First-principles data

Crystal	Case	Functional	Remark	Result
reaction Ni(tmeda)Cl2* → NiCl2* + tmeda* on Al/Ni-terminated NiAl(110) precovered with 3.0 CH3CH(CH2)CH3 per nm²	1.64 nm² cell, tmeda: tetramethylethylenediamine	harmonic transition-state theory on RPBE//rev-vdW-DF2	the path may rise further; any barrier to entering the layer is left out; only an estimate, as no saddle converged; may be too fast, as any rise to the separated fragments isn't counted; may be bound too weakly, as this method favours another spin	log10 of the reaction probability per collision from the gas (300 °C, if the layer doesn't block it) -23.4
Co(CO)3(NO) adsorbed on the C2H5-precovered (3.3 nm⁻²), Al/Co-terminated CoAl(110) surface	surface cell area 0.91 nm²	rev-vdW-DF2	this method missed its lab check on clean surfaces	adsorption energy (negative if bound) -3.08 eV
reaction Ta(CH3)3Cl2* → Ta(CH3)2Cl2* + CH3* on Si-terminated TaSi2(10-12) precovered with 3.9 N(CH3)2 per nm²	surface cell area 1.53 nm²	RPBE//rev-vdW-DF2	the layer rearranges into a higher form than its reference, and a lower one may exist; getting through the layer probably has a higher barrier; it binds differently on the clean surface	energy of the transition state less that on the clean surface, both relative to the gas 3.93 eV
amorphous ternary oxide containing gallium and zinc in a mole ratio of 2 to 1	O atom (neighbours Ga at 1.84 Å (which has 4 O), Ga at 1.88 Å (4 O), Ga at 1.92 Å (5 O); 1.85 Å from the defect) at an O vacancy (charge +2; the missing O was bonded to 2 Ga and 1 Zn; nearest metals Ga at 1.9 Å, Ga at 2.2 Å, Zn at 2.5 Å, Ga at 3.4 Å and Ga at 3.5 Å), broadening width 1 eV, energies corrected to reproduce the experimental peak in ZnO	r2SCAN with half a core hole	not checked against measurements; a learned potential made the glass	peak cross-section of the O K-edge absorption (1st of 2 peaks) 1.40 Mb; peak cross-section of the O K-edge absorption (2nd of 2 peaks) 0.53 Mb